Calculated properties

amorphous InGaZnO4, In atom (neighbours O at 2.10, 2.20, 2.23, 2.24 and 2.41 Å; H at 1.80 Å; nearest metal Zn at 3.09 Å; 1.8 Å from the defect) at an O vacancy holding one H (charge -1; as H on metal; the missing O was bonded to 3 In and 1 Ga; nearest metals Ga at 1.5 Å, Zn at 1.9 Å, Ga at 2.2 Å, Zn at 3.2 Å and Ga at 3.3 Å) by r2SCAN (remark: not checked against measurements; a learned potential made the glass; metals trap two of the electrons, and in HSE06 such forms are almost never as stable as charge +1; without the cell's charged background, about 0.2 eV higher per unit of positive charge; with the core hole its sign may differ) -> initial-state In 1s core-level binding energy shift relative to the In average in the defect-free film -0.07 eV, initial-state In 1s core-level shift (CLS) from the same atom's binding energy in the pristine structure 0.16 eV
amorphous In2O3, In atom (bonded to 5 O; 3.94 Å from the defect) at interstitial H (charge -1; as H on metal; nearest metals In at 1.8 Å, In at 2.0 Å, In at 2.5 Å, In at 3.3 Å and In at 3.7 Å) by r2SCAN (remark: not checked against measurements; a learned potential made the glass; usually not the lowest form at this charge; without the cell's charged background, about 0.2 eV higher per unit of positive charge; with the core hole its sign may differ) -> initial-state In 1s core-level binding energy shift relative to the In average in the defect-free film 0.29 eV, initial-state In 1s core-level shift (CLS) from the same atom's binding energy in the pristine structure -0.24 eV
amorphous In-Ga-Zn oxide (In:Ga:Zn = 3:1:2), In atom (bonded to 6 O; 2.64 Å from the defect) at interstitial H (charge -1; as a hydroxyl; nearest metals Zn at 2.3 Å, Zn at 2.5 Å, In at 2.6 Å, In at 2.6 Å and In at 2.9 Å) by r2SCAN (remark: not checked against measurements; a learned potential made the glass; it may ionize in a larger cell; metals trap two of the electrons, and in HSE06 such forms are almost never as stable as charge +1; without the cell's charged background, about 0.2 eV higher per unit of positive charge; with the core hole its sign may differ) -> initial-state In 1s core-level binding energy shift relative to the In average in the defect-free film 0.20 eV, initial-state In 1s core-level shift (CLS) from the same atom's binding energy in the pristine structure 0.18 eV
amorphous InGaZnO_x (In/Ga/Zn molar ratio 2/1/1), In atom (bonded to 4 O; 3.84 Å from the defect) at an O vacancy (charge 0; the missing O was bonded to 3 In; nearest metals In at 1.7 Å, In at 1.9 Å, In at 2.3 Å, In at 3.1 Å and Ga at 3.3 Å) by r2SCAN (remark: not checked against measurements; a learned potential made the glass; with the core hole its sign may differ) -> initial-state In 1s core-level binding energy shift relative to the In average in the defect-free film 0.35 eV, initial-state In 1s core-level shift (CLS) from the same atom's binding energy in the pristine structure 0.17 eV
amorphous InGaZnO_x (In/Ga/Zn molar ratio 2/2/1), In atom (with a share of the trapped electrons; neighbours O at 2.10, 2.15, 2.21 and 2.53 Å; nearest metal In at 2.83 Å; 4.74 Å from the defect) at interstitial H (charge -1; as a hydroxyl; nearest metals Ga at 2.4 Å, In at 2.6 Å, In at 2.7 Å, In at 3.2 Å and In at 3.2 Å) by r2SCAN (remark: not checked against measurements; a learned potential made the glass; metals trap two of the electrons, and in HSE06 such forms are almost never as stable as charge +1; includes a lasting rearrangement of the glass; without the cell's charged background, about 0.2 eV higher per unit of positive charge; with the core hole its sign may differ) -> initial-state In 1s core-level binding energy shift relative to the In average in the defect-free film 0.09 eV, initial-state In 1s core-level shift (CLS) from the same atom's binding energy in the pristine structure 0.18 eV
indium gallium oxide (amorphous, 3 In per 1 Ga), In atom (bonded to 6 O; 3.67 Å from the defect) at an O vacancy holding one H (charge -1; as H on metal; the missing O was bonded to 3 In and 1 Ga; nearest metals Ga at 1.3 Å, In at 1.7 Å, In at 2.6 Å, In at 2.6 Å and In at 3.7 Å) by r2SCAN (remark: not checked against measurements; a learned potential made the glass; metals trap two of the electrons, and in HSE06 such forms are almost never as stable as charge +1; without the cell's charged background, about 0.2 eV higher per unit of positive charge; with the core hole its sign may differ) -> initial-state In 1s core-level binding energy shift relative to the In average in the defect-free film -0.26 eV, initial-state In 1s core-level shift (CLS) from the same atom's binding energy in the pristine structure 0.07 eV